Calculated properties

1. Mg3Sc4Al (P4/mmm), (110) surface, 4.9 Å film: DFT (PBEsol) surface energy 1.20 J/m²
2. monoclinic SrScCuTe3 (010) surface (P21/m, no. 11), 4.2 Å film: HSE06 hybrid DFT surface energy 0.35 J/m²
3. tetragonal K2CdSnS4 (001) surface (I-42m, no. 121), 13.4 Å film: DFT (PBEsol) surface energy 0.79 J/m²
4. Heusler TiFe2Ga (110) surface, 8.1 Å film: PBEsol+SOC (remark: doubtful: it includes the strain energy of another functional's geometry) surface energy 2.20 J/m²
5. YScO4 (Cm), (010) surface, 8.9 Å film: HISS (remark: doubtful: it includes the strain energy of another functional's geometry) surface energy 1.40 J/m²
6. orthorhombic MgIrP (100) surface (Pnma, no. 62), 6.4 Å film: HSE06 hybrid DFT (remark: doubtful: it includes the strain energy of another functional's geometry) surface energy 1.26 J/m²
7. α-CsReO4 (I41/amd), (001) surface, 14.7 Å film: r²SCAN+rVV10 (remark: doubtful: it includes the strain energy of another functional's geometry) surface energy 0.22 J/m²
8. monoclinic Ti2VPd8 (100) surface (C2/m, no. 12), 13.1 Å film: SevenNet-0 (machine-learned potential) surface energy 1.58 J/m²